Simulation summary

According to TASK, rocksalt sodium fluoride (under biaxial strain of +1.6% in the (001) plane, other dimensions fixed) has a direction-averaged hole mass mh (harmonic mean) of 3.781 mₑ.
At the LDA level, C8H12 (C2/c) (P = 4 GPa) shows a direction-averaged hole mass mh (harmonic mean) of 4.517 mₑ.
At the GGA-PBEsol level, NaBa2Sr2B3N6 (Fmmm) shows a direction-averaged hole mass mh (harmonic mean) of 0.768 mₑ, a modulus of rigidity (Hill average) of 37.65 GPa, an E_VRH of 96.54 GPa, a Hill-averaged Poisson ratio of 0.282 and a longitudinal sound speed in the polycrystalline material of 5.320 km/s.
At the TM level, Ba2Y2O5 (P4/mmm) (remark: doubtful) shows a direction-averaged hole mass mh (harmonic mean) of 1.283 mₑ.
At the rSCAN level, MgZnW2O8 (P2) (remark: doubtful) shows a direction-averaged hole mass mh (harmonic mean) of 2.299 mₑ.
At the rSCAN level, Ru4Si3Ge (R3) (remark: doubtful: the gap is so narrow that the bands may be inverted) shows a direction-averaged hole mass mh (harmonic mean) of 1.275 mₑ.
According to r²SCAN+D3(BJ), C11H20P2O3 (P1) (remark: doubtful: the cell isn't fully relaxed) has a direction-averaged hole mass mh (harmonic mean) of 6.774 mₑ, a modulus of rigidity (Hill average) of 2.27 GPa, an E_VRH of 6.22 GPa and a Hill-averaged Poisson ratio of 0.368.
According to GGA-PBEsol, Sr10N4SeS3 (P1) (-3% (010) biaxial strain) has a direction-averaged hole mass mh (harmonic mean) of 1.535 mₑ, a strain energy per atom of 15.13 meV per atom and a ⟨σ∥⟩ (tension positive) of -3.374 GPa.